Relaxed structures from a DFT study of Cl on Te's site next to interstitial H in ZnTe (F-43m)

They can include metastable forms, forms that only their symmetry keeps from distorting, and reference structures, such as a clean host or a free molecule. Many lattices were held, and may come from another functional. Learned potentials proposed many of the starting structures, and made any amorphous part.

A supercell with the defect (1 Cl, 1 H, 31 Te and 32 Zn atoms), relaxed in r2SCAN:
65
Lattice="0 0 12.2279 0 12.2279 0 -12.2279 0 0" pbc="T T T"
Zn -0.317 0.292 0.321
Te -4.626 1.583 1.473
Te -7.641 4.57 1.533
Te -1.527 4.558 1.529
Te -10.647 7.571 1.502
Cl -1.535 9.842 1.525
Te -7.643 10.69 1.529
H -1.504 0.269 1.556
Te -10.655 1.594 1.587
Te -4.635 7.567 1.562
Zn -2.739 0.289 2.742
Zn -6.137 3.048 3.076
Zn -12.172 3.132 3.114
Zn -9.112 6.128 3.077
Zn -3.063 6.064 3.063
Zn -12.201 8.936 3.087
Zn -6.05 9.24 3.068
Zn -9.173 12.21 3.056
Te -4.4 10.818 4.403
Te -10.765 10.666 4.522
Te -7.641 1.496 4.599
Te -1.471 1.594 4.631
Te -10.647 4.639 4.64
Te -4.603 4.563 4.609
Te -1.557 7.57 4.64
Te -7.605 7.696 4.587
Zn -3.081 9.233 6.047
Zn -6.04 12.181 6.037
Zn -9.159 3.041 6.129
Zn -3.077 3.051 6.138
Zn -6.122 6.136 6.114
Zn -9.185 9.196 6.099
Zn -0.004 12.208 6.113
Zn -12.21 6.126 6.176
Te -10.689 1.495 7.645
Te -4.594 1.497 7.646
Te -7.641 4.595 7.644
Te -1.527 4.568 7.646
Te -4.586 7.69 7.61
Te -7.646 10.722 7.642
Te -1.53 10.689 7.643
Te -10.698 7.695 7.68
Zn -12.211 3.047 9.149
Zn -3.076 6.126 9.109
Zn -6.132 3.043 9.154
Zn -9.172 6.136 9.164
Zn -12.214 9.24 9.234
Zn -6.113 9.192 9.174
Zn -9.251 12.183 9.249
Zn -3.067 12.202 9.169
Te -1.494 7.568 10.649
Te -7.64 1.497 10.693
Te -1.586 1.582 10.66
Te -10.677 4.562 10.682
Te -4.634 4.638 10.653
Te -7.677 7.69 10.701
Te -4.525 10.655 10.762
Te -10.884 10.819 10.887
Zn -9.148 3.051 12.211
Zn -3.117 3.121 12.168
Zn -12.221 6.065 12.221
Zn -6.179 6.124 12.211
Zn -3.097 8.924 12.187
Zn -9.239 9.235 12.206
Zn -6.117 12.204 12.221

A supercell with the defect (1 Cl, 1 H, 31 Te and 32 Zn atoms), relaxed in HSE06:
65
Lattice="0 0 12.2279 0 12.2279 0 -12.2279 0 0" pbc="T T T"
Zn -0.311 0.293 0.314
Te -4.63 1.585 1.47
Te -7.641 4.57 1.531
Te -1.528 4.556 1.53
Te -10.646 7.572 1.5
Cl -1.535 9.845 1.526
Te -7.643 10.688 1.529
H -1.504 0.271 1.555
Te -10.653 1.594 1.587
Te -4.638 7.567 1.565
Zn -2.745 0.294 2.748
Zn -6.138 3.046 3.077
Zn -12.171 3.129 3.116
Zn -9.11 6.128 3.077
Zn -3.064 6.063 3.066
Zn -12.199 8.939 3.088
Zn -6.05 9.24 3.074
Zn -9.172 12.206 3.057
Te -4.399 10.826 4.401
Te -10.762 10.664 4.524
Te -7.642 1.495 4.598
Te -1.471 1.595 4.634
Te -10.646 4.641 4.64
Te -4.605 4.562 4.609
Te -1.558 7.571 4.64
Te -7.606 7.697 4.588
Zn -3.082 9.235 6.046
Zn -6.039 12.18 6.038
Zn -9.157 3.039 6.129
Zn -3.079 3.05 6.141
Zn -6.122 6.136 6.115
Zn -9.185 9.197 6.103
Zn -0.002 12.206 6.114
Zn -12.209 6.127 6.177
Te -10.688 1.494 7.644
Te -4.595 1.495 7.647
Te -7.642 4.595 7.643
Te -1.526 4.568 7.645
Te -4.587 7.692 7.607
Te -7.645 10.724 7.641
Te -1.53 10.688 7.643
Te -10.699 7.697 7.681
Zn -12.209 3.045 9.149
Zn -3.076 6.125 9.106
Zn -6.132 3.041 9.154
Zn -9.172 6.135 9.165
Zn -12.214 9.24 9.237
Zn -6.113 9.193 9.173
Zn -9.247 12.179 9.247
Zn -3.066 12.199 9.171
Te -4.636 4.64 10.65
Te -1.494 7.568 10.649
Te -7.639 1.495 10.691
Te -1.588 1.584 10.657
Te -10.677 4.562 10.681
Te -7.679 7.692 10.699
Te -4.527 10.652 10.76
Te -10.885 10.826 10.887
Zn -9.146 3.049 12.208
Zn -3.118 3.123 12.168
Zn -12.221 6.063 12.222
Zn -6.179 6.125 12.209
Zn -3.096 8.926 12.191
Zn -9.24 9.235 12.204
Zn -6.115 12.2 12.221

A supercell with the defect (1 Cl, 1 H, 31 Te and 32 Zn atoms), relaxed in PBEsol:
65
Lattice="0 0 12.2279 0 12.2279 0 -12.2279 0 0" pbc="T T T"
Zn -0.308 0.304 0.312
Te -4.631 1.585 1.47
Te -7.641 4.573 1.532
Te -1.527 4.557 1.531
Te -10.646 7.572 1.499
Cl -1.537 9.841 1.524
Te -7.643 10.689 1.529
H -1.497 0.251 1.562
Te -10.651 1.598 1.589
Te -4.637 7.567 1.567
Zn -2.749 0.304 2.751
Zn -6.141 3.05 3.076
Zn -12.173 3.132 3.114
Zn -9.115 6.13 3.077
Zn -3.064 6.063 3.066
Zn -12.206 8.936 3.081
Zn -6.052 9.241 3.073
Zn -9.174 12.206 3.057
Te -4.405 10.825 4.407
Te -10.762 10.662 4.525
Te -7.643 1.496 4.598
Te -1.469 1.598 4.635
Te -10.647 4.64 4.639
Te -4.603 4.561 4.609
Te -1.559 7.571 4.64
Te -7.606 7.695 4.587
Zn -3.086 9.234 6.048
Zn -6.043 12.185 6.041
Zn -9.159 3.041 6.128
Zn -3.077 3.052 6.142
Zn -6.122 6.134 6.113
Zn -9.187 9.194 6.1
Zn -0.002 12.205 6.112
Zn -12.209 6.129 6.173
Te -10.689 1.496 7.643
Te -4.593 1.497 7.649
Te -7.642 4.594 7.644
Te -1.526 4.571 7.645
Te -4.586 7.687 7.609
Te -7.646 10.721 7.64
Te -1.53 10.688 7.643
Te -10.699 7.694 7.681
Zn -12.21 3.048 9.146
Zn -3.076 6.126 9.11
Zn -6.131 3.044 9.155
Zn -9.173 6.134 9.164
Zn -12.214 9.241 9.234
Zn -6.115 9.189 9.171
Zn -9.244 12.186 9.243
Zn -3.07 12.197 9.171
Te -1.491 7.567 10.649
Te -7.637 1.498 10.693
Te -1.589 1.583 10.655
Te -10.677 4.56 10.683
Te -4.632 4.638 10.654
Te -7.677 7.687 10.7
Te -4.529 10.646 10.758
Te -10.878 10.825 10.881
Zn -9.144 3.053 12.21
Zn -3.115 3.12 12.171
Zn -12.221 6.063 12.222
Zn -6.175 6.126 12.21
Zn -3.092 8.919 12.194
Zn -9.237 9.234 12.2
Zn -6.115 12.198 12.217

A supercell with the defect (1 Cl, 1 H, 31 Te and 32 Zn atoms), relaxed in RPBE:
65
Lattice="0 0 12.2279 0 12.2279 0 -12.2279 0 0" pbc="T T T"
Zn -12.226 6.057 0
Zn -0.315 0.278 0.319
Te -4.633 1.58 1.473
Te -1.528 4.542 1.53
Te -7.641 4.566 1.533
Te -10.645 7.568 1.498
Cl -1.537 9.867 1.523
Te -7.644 10.68 1.528
H -1.496 0.285 1.564
Te -10.649 1.593 1.586
Te -4.64 7.562 1.569
Zn -2.741 0.279 2.745
Zn -6.139 3.045 3.082
Zn -12.164 3.13 3.122
Zn -9.103 6.133 3.08
Zn -3.058 6.057 3.06
Zn -12.195 8.939 3.091
Zn -6.042 9.246 3.074
Zn -9.17 12.206 3.053
Te -4.384 10.838 4.386
Te -10.766 10.672 4.52
Te -7.641 1.49 4.602
Te -1.472 1.594 4.638
Te -10.641 4.647 4.645
Te -4.604 4.563 4.61
Te -1.559 7.568 4.642
Te -7.602 7.707 4.589
Zn -3.088 9.238 6.037
Zn -6.032 12.171 6.032
Zn -9.158 3.037 6.128
Zn -3.083 3.048 6.142
Zn -6.124 6.137 6.113
Zn -9.191 9.206 6.097
Zn -0.007 12.206 6.117
Zn -12.207 6.132 6.185
Te -10.685 1.489 7.646
Te -4.597 1.49 7.648
Te -7.642 4.594 7.643
Te -1.525 4.565 7.646
Te -4.589 7.698 7.604
Te -7.646 10.727 7.64
Te -1.53 10.68 7.642
Te -10.697 7.706 7.686
Zn -12.204 3.043 9.148
Zn -3.079 6.128 9.098
Zn -6.133 3.04 9.154
Zn -9.172 6.136 9.163
Zn -12.213 9.246 9.245
Zn -6.112 9.2 9.175
Zn -3.064 12.195 9.168
Zn -9.253 12.171 9.254
Te -4.638 4.645 10.647
Te -1.49 7.562 10.647
Te -7.638 1.491 10.69
Te -1.585 1.578 10.654
Te -10.675 4.562 10.682
Te -7.682 7.698 10.698
Te -4.525 10.654 10.762
Te -10.9 10.838 10.902
Zn -9.144 3.047 12.204
Zn -3.124 3.118 12.161
Zn -6.187 6.128 12.207
Zn -3.104 8.918 12.183
Zn -9.249 9.239 12.198
Zn -6.118 12.197 12.223
